Relaxed structures from a DFT study of these cases:
- a single Cu adatom on θ-TaN(0001), with a full layer of NH in the places of the next N
- a 2-atom Cu cluster on θ-TaN(0001), with a full layer of NH in the places of the next N
- a 3-atom Cu cluster on θ-TaN(0001), with a full layer of NH in the places of the next N
- a 4-atom Cu cluster on θ-TaN(0001), with a full layer of NH in the places of the next N
- a 5-atom Cu cluster on θ-TaN(0001), with a full layer of NH in the places of the next N
- a 6-atom Cu cluster on θ-TaN(0001), with a full layer of NH in the places of the next N

They can include metastable forms and reference structures, such as a clean host or a free molecule. Learned potentials proposed many of the starting structures, and made any amorphous part.

A slab (Cu3H12N48Ta48), relaxed in PBEsol with the first 36 atoms held:
111
Lattice="10.1499 0 0 -5.0749 8.79 0 0 0 29.4" pbc="T T F"
Ta 0 0 2
Ta 5.075 0 2
Ta 2.537 1.465 2
Ta 7.612 1.465 2
Ta 0 2.93 2
Ta 5.075 2.93 2
Ta -2.538 4.395 2
Ta 2.537 4.395 2
Ta 0 5.86 2
Ta 5.075 5.86 2
Ta -2.538 7.325 2
Ta 2.537 7.325 2
N 3.383 0 3.44
N 8.458 0 3.44
N 0.846 1.465 3.44
N 5.921 1.465 3.44
N -1.692 2.93 3.44
N 3.383 2.93 3.44
N 0.846 4.395 3.44
N 5.921 4.395 3.44
N -1.692 5.86 3.44
N 3.383 5.86 3.44
N -4.229 7.325 3.44
N 0.846 7.325 3.44
Ta 0 0 4.88
Ta 5.075 0 4.88
Ta 2.537 1.465 4.88
Ta 7.612 1.465 4.88
Ta 0 2.93 4.88
Ta 5.075 2.93 4.88
Ta -2.538 4.395 4.88
Ta 2.537 4.395 4.88
Ta 0 5.86 4.88
Ta 5.075 5.86 4.88
Ta -2.538 7.325 4.88
Ta 2.537 7.325 4.88
N 3.386 0 6.308
N 8.458 0.001 6.313
N 0.845 1.465 6.312
N 5.921 1.465 6.314
N 3.386 2.93 6.308
N 8.457 2.929 6.314
N 0.843 4.392 6.308
N 5.921 4.394 6.312
N -1.693 5.857 6.308
N 3.382 5.863 6.307
N -4.231 7.328 6.308
N 0.846 7.326 6.312
Ta 2.537 4.395 7.75
Ta -2.538 7.325 7.75
Ta 0 0.003 7.763
Ta 2.542 1.465 7.753
Ta 7.612 1.465 7.755
Ta 0 2.927 7.763
Ta 5.077 2.932 7.763
Ta 7.609 4.394 7.763
Ta -0.003 5.856 7.753
Ta 5.072 5.864 7.753
Ta 2.534 7.326 7.763
Ta 0.002 8.788 7.763
N 3.396 0.004 9.156
N 8.452 0.01 9.172
N 0.851 1.465 9.171
N 5.932 1.465 9.172
N 3.396 2.926 9.156
N 8.452 2.92 9.172
N 0.836 4.385 9.155
N 5.918 4.4 9.172
N -1.696 5.847 9.156
N 3.38 5.873 9.156
N 0.843 7.321 9.171
N 5.911 7.335 9.156
Ta 2.542 1.465 10.596
Ta 7.612 1.465 10.581
Ta 0.007 2.934 10.65
Ta -2.538 4.404 10.65
Ta 2.537 4.395 10.587
Ta -0.003 5.856 10.596
Ta 5.072 5.864 10.597
Ta -2.538 7.325 10.587
Ta 2.537 7.316 10.65
Ta -5.068 8.785 10.65
Ta 5.067 2.934 10.651
Ta -0.008 8.786 10.651
N 3.351 2.951 11.837
N 0.879 4.411 11.837
N 3.38 5.823 11.837
N -1.695 5.897 11.837
N -4.196 7.309 11.837
N -1.723 8.769 11.837
N 0.904 1.465 11.91
N 5.891 4.446 11.911
N 0.817 7.275 11.91
N 5.526 1.465 12.211
N -1.494 3.271 12.21
N 3.58 8.448 12.21
Cu 6.9 0.232 12.758
Cu 9.038 1.464 12.758
Cu 6.9 2.7 12.757
H 1.226 1.465 12.886
H 4.758 1.466 12.894
H 3.306 3.005 12.857
H -1.11 3.935 12.893
H 0.946 4.418 12.857
H 5.73 4.726 12.886
H 3.351 5.763 12.857
H -1.723 5.956 12.857
H 0.656 6.995 12.886
H -4.131 7.307 12.857
H 3.963 7.782 12.892
H -1.762 8.716 12.857

A slab (Cu3H12N48Ta48), relaxed in PBEsol with the first 36 atoms held:
111
Lattice="10.1499 0 0 -5.0749 8.79 0 0 0 29.4" pbc="T T F"
Ta 0 0 2
Ta 5.075 0 2
Ta 2.537 1.465 2
Ta 7.612 1.465 2
Ta 0 2.93 2
Ta 5.075 2.93 2
Ta -2.538 4.395 2
Ta 2.537 4.395 2
Ta 0 5.86 2
Ta 5.075 5.86 2
Ta -2.538 7.325 2
Ta 2.537 7.325 2
N 3.383 0 3.44
N 8.458 0 3.44
N 0.846 1.465 3.44
N 5.921 1.465 3.44
N -1.692 2.93 3.44
N 3.383 2.93 3.44
N 0.846 4.395 3.44
N 5.921 4.395 3.44
N -1.692 5.86 3.44
N 3.383 5.86 3.44
N -4.229 7.325 3.44
N 0.846 7.325 3.44
Ta 0 0 4.88
Ta 5.075 0 4.88
Ta 2.537 1.465 4.88
Ta 7.612 1.465 4.88
Ta 0 2.93 4.88
Ta 5.075 2.93 4.88
Ta -2.538 4.395 4.88
Ta 2.537 4.395 4.88
Ta 0 5.86 4.88
Ta 5.075 5.86 4.88
Ta -2.538 7.325 4.88
Ta 2.537 7.325 4.88
N 3.384 0.002 6.309
N 8.459 -0.001 6.312
N 0.847 1.464 6.309
N 5.922 1.465 6.311
N 3.382 2.929 6.309
N 8.458 2.928 6.31
N 0.844 4.394 6.307
N 5.92 4.395 6.309
N -1.692 5.859 6.306
N 3.382 5.863 6.309
N 0.847 7.326 6.31
N 5.919 7.326 6.308
Ta 0.001 0.001 7.76
Ta 5.078 0.003 7.761
Ta 2.54 1.467 7.76
Ta 7.615 1.462 7.763
Ta 0.001 2.927 7.757
Ta 5.074 2.928 7.76
Ta 2.534 4.396 7.752
Ta 7.609 4.39 7.755
Ta -0.002 5.862 7.753
Ta 5.071 5.86 7.756
Ta -2.539 7.326 7.75
Ta 2.536 7.331 7.763
N -1.698 5.854 9.147
N 3.388 0.008 9.165
N 8.465 0.002 9.168
N 0.863 1.465 9.17
N 5.926 1.464 9.166
N 3.378 2.926 9.166
N 8.458 2.92 9.163
N 0.836 4.394 9.15
N 5.915 4.388 9.158
N 3.374 5.873 9.159
N 0.844 7.332 9.161
N 5.918 7.326 9.152
Ta 0.021 0.002 10.618
Ta 5.077 0.009 10.623
Ta 2.539 1.469 10.642
Ta 7.63 1.472 10.642
Ta 0.013 2.93 10.615
Ta 5.08 2.928 10.631
Ta 2.516 4.412 10.587
Ta 7.611 4.386 10.605
Ta -0.013 5.853 10.597
Ta 5.066 5.865 10.612
Ta -2.554 7.316 10.583
Ta 2.542 7.327 10.643
N 0.838 4.405 11.836
N 5.925 4.426 11.84
N -1.692 5.856 11.83
N -4.225 7.316 11.838
N 5.925 1.535 11.878
N -1.675 2.95 11.854
N 3.375 3.007 11.864
N 3.385 5.85 11.851
N 0.835 7.265 11.918
N -1.693 8.715 11.856
N 3.441 8.761 11.95
N 0.832 1.457 11.976
Cu 6.725 0.095 12.84
H 3.36 3.366 12.827
H 0.621 6.878 12.847
H -1.628 8.378 12.825
H 0.323 1.609 12.867
H 8.416 2.971 12.873
H 0.851 4.383 12.858
H 5.935 4.4 12.86
H -1.722 5.822 12.85
H 3.388 5.85 12.871
H -4.172 7.303 12.859
H 3.895 8.686 12.872
Cu 2.384 1.425 13.286
Cu 4.755 1.529 13.344
H 3.529 1.477 14.44

A slab (Cu3H12N48Ta48, net moment 3.9 μB), relaxed in r2SCAN+rVV10 with the first 36 atoms held:
111
Lattice="10.1499 0 0 -5.0749 8.79 0 0 0 29.4" pbc="T T F"
Ta 0 0 2
Ta 5.075 0 2
Ta 2.537 1.465 2
Ta 7.612 1.465 2
Ta 0 2.93 2
Ta 5.075 2.93 2
Ta -2.538 4.395 2
Ta 2.537 4.395 2
Ta 0 5.86 2
Ta 5.075 5.86 2
Ta -2.538 7.325 2
Ta 2.537 7.325 2
N 3.383 0 3.44
N 8.458 0 3.44
N 0.846 1.465 3.44
N 5.921 1.465 3.44
N -1.692 2.93 3.44
N 3.383 2.93 3.44
N 0.846 4.395 3.44
N 5.921 4.395 3.44
N -1.692 5.86 3.44
N 3.383 5.86 3.44
N -4.229 7.325 3.44
N 0.846 7.325 3.44
Ta 0 0 4.88
Ta 5.075 0 4.88
Ta 2.537 1.465 4.88
Ta 7.612 1.465 4.88
Ta 0 2.93 4.88
Ta 5.075 2.93 4.88
Ta -2.538 4.395 4.88
Ta 2.537 4.395 4.88
Ta 0 5.86 4.88
Ta 5.075 5.86 4.88
Ta -2.538 7.325 4.88
Ta 2.537 7.325 4.88
N 3.387 0.001 6.313
N 8.457 0.002 6.321
N 0.844 1.465 6.318
N 5.923 1.465 6.321
N 3.387 2.929 6.313
N 8.457 2.928 6.321
N 0.843 4.392 6.313
N 5.921 4.394 6.318
N -1.693 5.857 6.313
N 3.382 5.863 6.313
N -4.232 7.328 6.313
N 0.846 7.326 6.318
Ta 0 0.003 7.775
Ta 2.541 1.465 7.765
Ta 7.612 1.465 7.774
Ta 0 2.927 7.775
Ta 5.078 2.931 7.775
Ta 2.537 4.395 7.76
Ta 7.609 4.393 7.775
Ta -0.002 5.857 7.765
Ta 5.073 5.863 7.764
Ta -2.538 7.325 7.76
Ta 2.534 7.327 7.775
Ta 0.002 8.789 7.775
N 3.395 0.004 9.171
N 8.453 0.009 9.197
N 0.849 1.465 9.187
N 5.931 1.464 9.197
N 3.394 2.927 9.172
N 8.453 2.92 9.197
N 0.836 4.387 9.171
N 5.918 4.398 9.187
N -1.695 5.848 9.172
N 3.38 5.871 9.17
N 0.843 7.322 9.187
N 5.912 7.333 9.17
Ta 2.538 1.465 10.62
Ta 7.613 1.464 10.626
Ta 2.536 4.395 10.608
Ta -0.001 5.86 10.62
Ta 5.074 5.861 10.618
Ta -2.538 7.326 10.608
Ta 0.01 2.937 10.671
Ta 5.061 2.936 10.672
Ta -2.536 4.409 10.672
Ta 2.538 7.311 10.67
Ta -5.064 8.782 10.67
Ta -0.012 8.785 10.671
N 0.891 1.465 11.94
N 3.347 2.951 11.863
N 0.879 4.414 11.863
N 5.893 4.439 11.942
N 3.383 5.819 11.862
N -1.693 5.902 11.863
N -4.195 7.304 11.862
N 0.822 7.285 11.939
N -1.725 8.77 11.863
N 5.538 1.468 12.224
N -1.505 3.26 12.222
N 3.57 8.465 12.218
Cu 6.899 0.238 12.832
Cu 9.032 1.468 12.832
Cu 6.897 2.7 12.828
H 1.226 1.452 12.902
H 4.781 1.464 12.902
H 3.308 3.006 12.875
H -1.123 3.914 12.899
H 0.945 4.411 12.874
H 5.719 4.731 12.902
H 3.358 5.75 12.873
H -1.719 5.966 12.874
H 0.664 6.991 12.902
H -4.121 7.286 12.873
H 3.948 7.809 12.897
H -1.751 8.709 12.874

A slab (Cu3H12N48Ta48), relaxed in RPBE with the first 36 atoms held:
111
Lattice="10.1499 0 0 -5.0749 8.79 0 0 0 29.4" pbc="T T F"
Ta 0 0 2
Ta 5.075 0 2
Ta 2.537 1.465 2
Ta 7.612 1.465 2
Ta 0 2.93 2
Ta 5.075 2.93 2
Ta -2.538 4.395 2
Ta 2.537 4.395 2
Ta 0 5.86 2
Ta 5.075 5.86 2
Ta -2.538 7.325 2
Ta 2.537 7.325 2
N 3.383 0 3.44
N 8.458 0 3.44
N 0.846 1.465 3.44
N 5.921 1.465 3.44
N -1.692 2.93 3.44
N 3.383 2.93 3.44
N 0.846 4.395 3.44
N 5.921 4.395 3.44
N -1.692 5.86 3.44
N 3.383 5.86 3.44
N -4.229 7.325 3.44
N 0.846 7.325 3.44
Ta 0 0 4.88
Ta 5.075 0 4.88
Ta 2.537 1.465 4.88
Ta 7.612 1.465 4.88
Ta 0 2.93 4.88
Ta 5.075 2.93 4.88
Ta -2.538 4.395 4.88
Ta 2.537 4.395 4.88
Ta 0 5.86 4.88
Ta 5.075 5.86 4.88
Ta -2.538 7.325 4.88
Ta 2.537 7.325 4.88
N 3.387 0 6.334
N 8.457 0.002 6.341
N 0.844 1.465 6.339
N 5.922 1.465 6.341
N 3.386 2.93 6.334
N 8.457 2.929 6.341
N 0.844 4.392 6.334
N 5.921 4.394 6.339
N -1.693 5.857 6.334
N 3.382 5.863 6.334
N -4.231 7.328 6.334
N 0.846 7.326 6.339
Ta -0.001 0.004 7.819
Ta 2.541 1.465 7.808
Ta 7.612 1.465 7.811
Ta -0.001 2.926 7.819
Ta 5.078 2.932 7.818
Ta 2.537 4.395 7.804
Ta 7.609 4.393 7.819
Ta -0.002 5.856 7.808
Ta 5.073 5.864 7.807
Ta -2.538 7.325 7.803
Ta 2.534 7.327 7.819
Ta 0.003 8.789 7.819
N 3.397 0.005 9.234
N 3.396 2.926 9.234
N 0.835 4.386 9.234
N -1.695 5.846 9.234
N 3.38 5.874 9.234
N 5.91 7.335 9.234
N 8.451 0.013 9.254
N 0.847 1.465 9.253
N 5.935 1.465 9.254
N 8.451 2.917 9.254
N 5.92 4.396 9.253
N 0.845 7.324 9.253
Ta 2.539 1.465 10.699
Ta 7.612 1.465 10.709
Ta 2.537 4.395 10.689
Ta -0.001 5.858 10.7
Ta 5.074 5.862 10.699
Ta -2.538 7.325 10.688
Ta 5.071 0.003 10.771
Ta -0.001 2.935 10.771
Ta 5.071 2.927 10.77
Ta -2.533 4.397 10.771
Ta 2.542 7.323 10.771
Ta 5.074 8.785 10.771
N 0.915 1.465 12.044
N 3.345 2.955 11.963
N 0.886 4.416 11.964
N 5.886 4.455 12.044
N 3.381 5.814 11.963
N -1.694 5.907 11.963
N -4.188 7.303 11.963
N 0.811 7.265 12.044
N -1.731 8.765 11.963
N 5.506 1.465 12.397
N -1.485 3.29 12.398
N 3.59 8.432 12.398
Cu 6.898 0.229 13.003
H 1.229 1.464 13.018
Cu 9.039 1.467 13.003
Cu 6.897 2.702 13.004
H 3.312 3.004 12.98
H 0.948 4.422 12.98
H 5.728 4.728 13.018
H 3.36 5.755 12.98
H -1.715 5.967 12.98
H 0.654 6.993 13.018
H -4.124 7.288 12.979
H -1.768 8.715 12.98
H 4.75 1.464 13.084
H -1.107 3.945 13.084
H 3.969 7.779 13.085

A slab (Cu4H12N48Ta48), relaxed in PBEsol with the first 36 atoms held:
112
Lattice="10.1499 0 0 -5.0749 8.79 0 0 0 29.4" pbc="T T F"
Ta 0 0 2
Ta 5.075 0 2
Ta 2.537 1.465 2
Ta 7.612 1.465 2
Ta 0 2.93 2
Ta 5.075 2.93 2
Ta -2.538 4.395 2
Ta 2.537 4.395 2
Ta 0 5.86 2
Ta 5.075 5.86 2
Ta -2.538 7.325 2
Ta 2.537 7.325 2
N 3.383 0 3.44
N 8.458 0 3.44
N 0.846 1.465 3.44
N 5.921 1.465 3.44
N -1.692 2.93 3.44
N 3.383 2.93 3.44
N 0.846 4.395 3.44
N 5.921 4.395 3.44
N -1.692 5.86 3.44
N 3.383 5.86 3.44
N -4.229 7.325 3.44
N 0.846 7.325 3.44
Ta 0 0 4.88
Ta 5.075 0 4.88
Ta 2.537 1.465 4.88
Ta 7.612 1.465 4.88
Ta 0 2.93 4.88
Ta 5.075 2.93 4.88
Ta -2.538 4.395 4.88
Ta 2.537 4.395 4.88
Ta 0 5.86 4.88
Ta 5.075 5.86 4.88
Ta -2.538 7.325 4.88
Ta 2.537 7.325 4.88
N 3.384 0 6.309
N 8.459 -0.001 6.309
N 0.845 1.464 6.309
N 5.922 1.465 6.309
N 3.383 2.93 6.308
N 8.457 2.93 6.308
N 0.846 4.396 6.307
N 5.921 4.394 6.308
N -1.691 5.86 6.309
N 3.382 5.861 6.308
N -4.23 7.326 6.309
N 0.847 7.326 6.309
Ta 0.002 0 7.759
Ta 5.078 0.001 7.758
Ta 2.539 1.464 7.756
Ta 7.614 1.463 7.759
Ta -0.002 2.93 7.752
Ta 5.074 2.927 7.757
Ta 2.535 4.395 7.755
Ta 7.61 4.396 7.757
Ta -0.002 5.864 7.757
Ta 5.073 5.861 7.753
Ta -2.537 7.327 7.758
Ta 2.539 7.327 7.759
N 3.393 -0.001 9.156
N 8.472 0.002 9.17
N 0.846 1.458 9.163
N 5.926 1.46 9.165
N 3.382 2.923 9.156
N 8.452 2.928 9.155
N 0.84 4.402 9.151
N 5.915 4.386 9.154
N -1.697 5.868 9.159
N 3.376 5.861 9.152
N -4.228 7.333 9.165
N 0.845 7.335 9.166
Ta 0.002 -0.001 10.638
Ta 5.078 0.002 10.64
Ta 2.551 1.452 10.625
Ta 7.63 1.463 10.617
Ta -0.014 2.939 10.589
Ta 5.071 2.92 10.614
Ta 2.528 4.397 10.611
Ta 7.603 4.391 10.616
Ta 5.058 5.847 10.589
Ta -0.005 5.874 10.611
Ta -2.524 7.337 10.638
Ta 2.549 7.326 10.622
N -1.692 2.939 11.841
N 3.375 2.96 11.842
N 0.839 4.394 11.835
N 5.916 4.396 11.84
N -1.688 5.834 11.845
N 3.382 5.85 11.837
N 0.839 1.53 11.854
N 5.943 1.505 11.926
N 0.869 7.297 11.861
N 5.908 7.253 11.85
N -1.724 8.782 11.865
N 8.445 0 11.96
H 0.911 1.837 12.834
H 5.973 6.965 12.836
H 6.32 1.78 12.853
H -1.64 2.947 12.862
H 3.378 2.938 12.866
H 0.833 4.408 12.856
H 5.891 4.385 12.861
H 3.402 5.843 12.858
H -1.678 5.859 12.867
H 0.855 7.239 12.884
H 2.905 8.753 12.887
Cu 4.639 0.598 13.204
Cu 4.976 8.788 13.271
Cu 2.338 0.034 13.588
H -4.162 8.74 14.489
Cu 3.852 0.516 15.327

A slab (Cu4H12N48Ta48), relaxed in PBEsol with the first 36 atoms held:
112
Lattice="10.1499 0 0 -5.0749 8.79 0 0 0 29.4" pbc="T T F"
Ta 0 0 2
Ta 5.075 0 2
Ta 2.537 1.465 2
Ta 7.612 1.465 2
Ta 0 2.93 2
Ta 5.075 2.93 2
Ta -2.538 4.395 2
Ta 2.537 4.395 2
Ta 0 5.86 2
Ta 5.075 5.86 2
Ta -2.538 7.325 2
Ta 2.537 7.325 2
N 3.383 0 3.44
N 8.458 0 3.44
N 0.846 1.465 3.44
N 5.921 1.465 3.44
N -1.692 2.93 3.44
N 3.383 2.93 3.44
N 0.846 4.395 3.44
N 5.921 4.395 3.44
N -1.692 5.86 3.44
N 3.383 5.86 3.44
N -4.229 7.325 3.44
N 0.846 7.325 3.44
Ta 0 0 4.88
Ta 5.075 0 4.88
Ta 2.537 1.465 4.88
Ta 7.612 1.465 4.88
Ta 0 2.93 4.88
Ta 5.075 2.93 4.88
Ta -2.538 4.395 4.88
Ta 2.537 4.395 4.88
Ta 0 5.86 4.88
Ta 5.075 5.86 4.88
Ta -2.538 7.325 4.88
Ta 2.537 7.325 4.88
N 3.382 0.001 6.31
N 8.46 0 6.308
N 0.848 1.465 6.311
N 5.92 1.465 6.308
N -1.69 2.93 6.308
N 3.383 2.929 6.31
N 0.846 4.395 6.308
N 5.92 4.395 6.308
N -1.693 5.859 6.308
N 3.382 5.861 6.308
N -4.229 7.325 6.308
N 0.845 7.325 6.308
Ta 0.004 0.001 7.758
Ta 5.074 0.001 7.757
Ta 2.543 1.465 7.766
Ta 7.614 1.465 7.751
Ta 0.004 2.929 7.758
Ta 5.074 2.929 7.757
Ta 2.537 4.396 7.756
Ta 7.61 4.391 7.758
Ta -0.002 5.86 7.756
Ta 5.073 5.861 7.756
Ta -2.538 7.324 7.756
Ta 2.535 7.329 7.758
N 8.459 0.005 9.16
N 0.86 1.465 9.169
N 5.923 1.465 9.152
N 3.387 2.935 9.172
N 8.459 2.926 9.161
N 0.844 4.4 9.158
N 5.913 4.394 9.163
N -1.695 5.853 9.162
N 3.38 5.868 9.162
N 0.838 7.326 9.162
N 5.919 7.321 9.158
N -1.688 8.786 9.172
Ta 0.011 0.002 10.615
Ta 7.632 1.465 10.608
Ta 0.011 2.929 10.616
Ta 5.062 2.96 10.621
Ta 2.528 4.41 10.607
Ta 7.61 4.393 10.621
Ta -0.011 5.856 10.61
Ta 5.063 5.865 10.61
Ta -2.547 7.311 10.607
Ta 2.534 7.328 10.62
Ta -0.013 8.762 10.621
Ta 2.531 1.465 10.654
N 5.931 1.466 11.737
N 0.834 1.465 11.859
N 3.367 2.939 11.938
N -1.658 2.952 11.902
N 0.844 4.401 11.86
N -1.693 5.861 11.854
N 3.381 5.862 11.853
N 5.918 7.321 11.86
N -1.708 8.784 11.942
N 3.417 8.769 11.9
N 5.973 4.39 11.973
N 0.897 7.332 11.971
H 5.855 5.142 12.681
H 0.775 6.58 12.68
H 5.845 1.461 12.823
H 3.138 3.443 12.81
H -1.951 8.26 12.799
H 0.789 1.464 12.88
H -1.551 3.296 12.87
H 0.829 4.337 12.88
H -1.706 5.84 12.877
H 3.361 5.886 12.876
H -4.251 7.386 12.88
H 3.519 8.43 12.871
Cu 3.979 1.459 13.229
Cu 7.634 1.468 13.314
Cu 5.758 3.126 13.504
Cu 0.695 8.589 13.514

A slab (Cu4H12N48Ta48), relaxed in PBEsol with the first 36 atoms held:
112
Lattice="10.1499 0 0 -5.0749 8.79 0 0 0 29.4" pbc="T T F"
Ta 0 0 2
Ta 5.075 0 2
Ta 2.537 1.465 2
Ta 7.612 1.465 2
Ta 0 2.93 2
Ta 5.075 2.93 2
Ta -2.538 4.395 2
Ta 2.537 4.395 2
Ta 0 5.86 2
Ta 5.075 5.86 2
Ta -2.538 7.325 2
Ta 2.537 7.325 2
N 3.383 0 3.44
N 8.458 0 3.44
N 0.846 1.465 3.44
N 5.921 1.465 3.44
N -1.692 2.93 3.44
N 3.383 2.93 3.44
N 0.846 4.395 3.44
N 5.921 4.395 3.44
N -1.692 5.86 3.44
N 3.383 5.86 3.44
N -4.229 7.325 3.44
N 0.846 7.325 3.44
Ta 0 0 4.88
Ta 5.075 0 4.88
Ta 2.537 1.465 4.88
Ta 7.612 1.465 4.88
Ta 0 2.93 4.88
Ta 5.075 2.93 4.88
Ta -2.538 4.395 4.88
Ta 2.537 4.395 4.88
Ta 0 5.86 4.88
Ta 5.075 5.86 4.88
Ta -2.538 7.325 4.88
Ta 2.537 7.325 4.88
N 3.384 0 6.307
N 8.454 0 6.311
N 0.846 1.465 6.305
N 5.922 1.467 6.31
N 3.384 2.934 6.311
N 8.457 2.928 6.309
N 0.847 4.395 6.311
N 5.921 4.395 6.308
N -1.69 5.858 6.31
N 3.38 5.861 6.311
N -4.229 7.325 6.306
N 0.846 7.323 6.311
Ta 5.078 -0.001 7.754
Ta 10.148 0 7.75
Ta 2.542 1.468 7.753
Ta 7.609 1.464 7.761
Ta 0 2.926 7.754
Ta 5.077 2.936 7.76
Ta 2.538 4.4 7.763
Ta 7.613 4.389 7.757
Ta 0.003 5.855 7.763
Ta 5.074 5.864 7.753
Ta -2.534 7.323 7.752
Ta 2.531 7.326 7.766
N 0.848 1.462 9.148
N -4.221 7.325 9.148
N 3.389 0.001 9.151
N 5.921 1.471 9.171
N 3.391 2.947 9.171
N 8.454 2.913 9.166
N 0.847 4.391 9.168
N 5.921 4.404 9.16
N -1.684 5.849 9.164
N 3.379 5.878 9.177
N 0.841 7.318 9.176
N 3.369 8.787 9.172
Ta 0.008 0 10.589
Ta 5.072 0.006 10.589
Ta 2.544 1.471 10.604
Ta 0.006 2.912 10.598
Ta 5.064 2.959 10.635
Ta -2.533 4.39 10.613
Ta 2.542 4.392 10.646
Ta -0.01 5.831 10.632
Ta 5.075 5.876 10.59
Ta -2.53 7.319 10.608
Ta 2.537 7.331 10.644
Ta 7.611 1.458 10.655
N 3.368 0.007 11.835
N 0.855 1.454 11.828
N -4.222 7.328 11.834
N 5.842 1.468 11.866
N 3.368 2.919 11.863
N -1.637 2.953 11.911
N 0.829 4.34 11.938
N 5.959 4.454 11.931
N -1.703 5.855 11.86
N 3.448 5.86 11.93
N 3.445 8.756 11.91
N 0.669 7.403 12.082
H -0.24 7.341 12.582
H 5.585 1.073 12.802
H 5.917 5.019 12.8
Cu 1.675 5.916 12.835
H 3.745 8.407 12.847
H 3.343 0.069 12.856
H 0.834 1.429 12.85
H 3.368 2.906 12.884
H -1.506 3.296 12.884
H 0.635 3.925 12.861
H -1.754 5.8 12.88
H 3.878 5.866 12.867
H -4.181 7.381 12.855
Cu 6.272 2.978 13.196
Cu 7.928 1.364 13.378
Cu 1.616 8.195 13.661

A slab (Cu4H12N48Ta48), relaxed in PBEsol with the first 36 atoms held:
112
Lattice="10.1499 0 0 -5.0749 8.79 0 0 0 29.4" pbc="T T F"
Ta 0 0 2
Ta 5.075 0 2
Ta 2.537 1.465 2
Ta 7.612 1.465 2
Ta 0 2.93 2
Ta 5.075 2.93 2
Ta -2.538 4.395 2
Ta 2.537 4.395 2
Ta 0 5.86 2
Ta 5.075 5.86 2
Ta -2.538 7.325 2
Ta 2.537 7.325 2
N 3.383 0 3.44
N 8.458 0 3.44
N 0.846 1.465 3.44
N 5.921 1.465 3.44
N -1.692 2.93 3.44
N 3.383 2.93 3.44
N 0.846 4.395 3.44
N 5.921 4.395 3.44
N -1.692 5.86 3.44
N 3.383 5.86 3.44
N -4.229 7.325 3.44
N 0.846 7.325 3.44
Ta 0 0 4.88
Ta 5.075 0 4.88
Ta 2.537 1.465 4.88
Ta 7.612 1.465 4.88
Ta 0 2.93 4.88
Ta 5.075 2.93 4.88
Ta -2.538 4.395 4.88
Ta 2.537 4.395 4.88
Ta 0 5.86 4.88
Ta 5.075 5.86 4.88
Ta -2.538 7.325 4.88
Ta 2.537 7.325 4.88
N 3.384 -0.001 6.309
N 8.458 0.001 6.309
N 0.846 1.465 6.307
N 5.92 1.465 6.309
N 3.383 2.931 6.308
N 8.457 2.929 6.309
N 0.846 4.394 6.309
N 5.92 4.395 6.307
N -1.692 5.86 6.309
N 3.384 5.861 6.31
N -4.228 7.325 6.308
N 0.846 7.326 6.308
Ta 0.001 -0.001 7.756
Ta 5.075 0.001 7.757
Ta 2.539 1.466 7.756
Ta 7.609 1.461 7.761
Ta -0.002 2.929 7.757
Ta 5.073 2.931 7.755
Ta 2.534 4.399 7.758
Ta 7.611 4.393 7.756
Ta -0.001 5.86 7.755
Ta 5.076 5.862 7.756
Ta -2.534 7.326 7.759
Ta 2.537 7.327 7.758
N 3.39 0.004 9.163
N 0.846 1.465 9.158
N 5.918 1.456 9.163
N 3.375 2.937 9.157
N 8.455 2.919 9.162
N 0.839 4.395 9.161
N 5.92 4.398 9.153
N -1.682 5.861 9.162
N 3.376 5.869 9.163
N -4.22 7.332 9.158
N 0.842 7.326 9.159
N 3.386 8.787 9.163
Ta 0.017 0.001 10.607
Ta 5.073 0.001 10.63
Ta 2.542 1.474 10.611
Ta 7.613 1.456 10.628
Ta -0.014 2.921 10.608
Ta 5.065 2.936 10.606
Ta 2.534 4.407 10.616
Ta 7.606 4.385 10.611
Ta -0.009 5.856 10.629
Ta 5.084 5.87 10.612
Ta -2.531 7.325 10.619
Ta 2.542 7.324 10.636
N -1.691 2.93 11.848
N 3.383 2.931 11.844
N 5.916 4.398 11.838
N 3.416 5.832 11.849
N 0.846 7.294 11.842
N 8.466 0.03 11.949
N 0.851 1.468 11.853
N 5.918 1.517 11.853
N 0.891 4.361 11.906
N -1.733 5.84 11.854
N -4.226 7.325 11.85
N -1.736 8.774 11.949
H 2.812 0.22 12.811
H 9.08 0.178 12.771
H 0.912 3.904 12.829
H 0.85 1.493 12.876
H 5.952 1.621 12.876
H -1.691 2.943 12.869
H 3.413 2.938 12.866
H 5.916 4.395 12.859
H -1.79 5.838 12.878
H 3.433 5.797 12.871
H 5.93 7.288 12.871
Cu 2.031 8.159 13.227
Cu 0.594 5.976 13.278
Cu -0.303 8.412 13.289
H 0.5 5.605 14.832
Cu 0.774 7.322 15.083
